Calculated properties

When Ca2SnS3 (calcium tin sulfide) (space group P-3m1, trigonal) is calculated with MACE-MPA-0 (machine-learned potential) (remark: without LO-TO splitting), the maximum zone-center phonon frequency (no LO-TO splitting) is 295 1/cm.
We ran r²SCAN on K2PtS2 (space group Cmc21) (at 4 GPa) and found that its lowest zone-center optical phonon frequency (negative if imaginary) is 24.58 1/cm, its mean electronic dielectric constant ε∞ is 5.022 and its orientationally averaged refractive index in the long-wavelength limit is 2.241.
We ran HSE on Ag3BiSe4 (silver bismuth selenide) (space group C2/m, monoclinic) (remark: without LO-TO splitting) and found that its maximum zone-center phonon frequency (no LO-TO splitting) is 204 1/cm.
We ran r²SCAN on CuAgAl2O4 (copper silver aluminum oxide) (space group I-4, tetragonal) (remark: doubtful: the cell and its end members may not have kept one structure) and found that its ΔH_mix relative to AgAlO2 (I-42d) and CuAlO2 (I-42d) is 26.81 meV per atom.
We ran PET-MAD-S 1.6 (machine-learned potential) on CaPtAs2O8 (space group C2/m) (-1% biaxial strain in the (001) plane) and found that its strain-induced change in total energy is 0.963 meV per atom and its half-trace of the in-plane stress tensor (compression negative) is -1.185 GPa.
We ran PET-OMAD-S+D3(BJ) (machine-learned potential) on Bi2 O1 S2 (space group Ibam, orthorhombic) and found that its volume is 20.4 Å^3/atom.
When Ta2In intermetallic (space group I4/mmm, tetragonal) (lattice parameters set to V2In values) is calculated with r²SCAN+rVV10, the density of states within about 0.2 eV of the Fermi energy is 0.568 states/eV per atom and the average electron speed at the Fermi level is 4.564 10⁵ m/s.
When F2 In1 O6 Sc1 Se2 (space group Pm, monoclinic) is calculated with GGA-PBEsol, the E_form is -1.89 eV per atom.
We ran GGA-PBEsol on NiSc intermetallic (space group Pm-3m, cubic) and found that its bulk elastic modulus is 119 GPa.
We ran PBE0 on ordered Ba0.8Ca0.2Te (space group I4/mmm, tetragonal) (+2.4% biaxial strain in (110), no Poisson relaxation) and found that its computed Eg^dir is 3.012 eV, its strain-induced change in total energy is 11.44 meV per atom and its half-trace of the in-plane stress tensor (compression negative) is 1.707 GPa.
When Mg2CoZn3 intermetallic (space group R-3m, rhombohedral) is calculated with r²SCAN, the volume is 14.8 Å^3/atom.
When HfPtS3Te (space group P3m1) is calculated with rVV10 (remark: without LO-TO splitting), the maximum zone-center phonon frequency (no LO-TO splitting) is 300 1/cm.